mTASK run on Y3Rh9Sn3Si2 (P-62m), neutral vacancy on the Rh sublattice (V(Rh)) (12-fold site), 34-atom cell finished: mean density of states in a window of roughly ±0.4 eV centred on E_F = 0.275 states/eV per atom
PBEsol run on Au3Ag2In (Pmmn), neutral antisite Au on the Ag sublattice (Au(Ag)), 24-atom cell finished: mean density of states in a window of roughly ±0.4 eV centred on E_F = 0.270 states/eV per atom